Computed values

We ran PBEsol on the (11-20) surface of SnSi3 (space group P3m1) (6.0 Å film, hydrogen-capped) and found that its film thickness t between the outermost non-hydrogen atom centers is 4.217 angstrom and its shortest distance between non-H atoms is 2.352 angstrom.

When 2H-carborundum (11-20) (H-capped slab of thickness 4.6 Å) is calculated with PBE, the film thickness t between the outermost non-hydrogen atom centers is 3.054 angstrom and the shortest distance between non-H atoms is 1.876 angstrom.

When diamond-cubic germanium (110) (H-capped slab of thickness 4.1 Å) is calculated with PBE, the film thickness t between the outermost non-hydrogen atom centers is 1.945 angstrom and the shortest distance between non-H atoms is 2.454 angstrom.

We ran PBEsol on the (001) surface of diamond cubic Si (space group Fd-3m) (16.3 Å film, hydrogen-capped) and found that its film thickness t between the outermost non-hydrogen atom centers is 14.90 angstrom and its shortest distance between non-H atoms is 2.342 angstrom.

When Ge1 Sn1 (0001) (space group No. 187) (H-capped slab of thickness 14.4 Å) is calculated with PBE, the film thickness t between the outermost non-hydrogen atom centers is 11.43 angstrom and the shortest distance between non-H atoms is 2.510 angstrom.

When elemental tin (0001) (space group No. 194) (H-capped slab of thickness 3.8 Å) is calculated with PBE, the film thickness t between the outermost non-hydrogen atom centers is 0.828 angstrom and the shortest distance between non-H atoms is 2.840 angstrom.

We ran PBEsol on the (110) surface of zinc-blende SiGe (space group F-43m) (15.7 Å film, hydrogen-capped) and found that its film thickness t between the outermost non-hydrogen atom centers is 13.64 angstrom and its shortest distance between non-H atoms is 2.382 angstrom.

We ran PBE on Ge1 Si5 (100) (space group No. 119) (H-capped slab of thickness 7.8 Å) and found that its film thickness t between the outermost non-hydrogen atom centers is 5.850 angstrom and its shortest distance between non-H atoms is 2.359 angstrom.

We ran PBEsol on Ge3 Sn1 (11-20) (space group No. 156) (H-capped slab of thickness 6.2 Å) and found that its film thickness t between the outermost non-hydrogen atom centers is 4.268 angstrom and its shortest distance between non-H atoms is 2.449 angstrom.

When Ge1 Si2 Sn1 (11-20) (space group No. 160) (H-capped slab of thickness 6.1 Å) is calculated with PBEsol, the film thickness t between the outermost non-hydrogen atom centers is 4.292 angstrom and the shortest distance between non-H atoms is 2.361 angstrom.

When the (111) facet of diamond (carbon) (H-capped slab of thickness 22.7 Å) is calculated with PBE, the film thickness t between the outermost non-hydrogen atom centers is 21.11 angstrom and the shortest distance between non-H atoms is 1.538 angstrom.

When the (100) surface of SnSi2Ge3 (space group I-4m2) (8.1 Å film, hydrogen-capped) is calculated with PBEsol, the film thickness t between the outermost non-hydrogen atom centers is 6.216 angstrom and the shortest distance between non-H atoms is 2.388 angstrom.